DFT results

| Crystal | Symmetry | Functional | Remark | Energy relative to the composition-weighted average of Ga5N3Se3 and Ga5N3S3 in their Pmm2 forms [meV atom⁻¹] |
|---|---|---|---|---|
| Ga5N3Se2S | Pmm2, #25 | MS2 | doubtful: it includes the strain energy of another functional's geometry | 13.72 |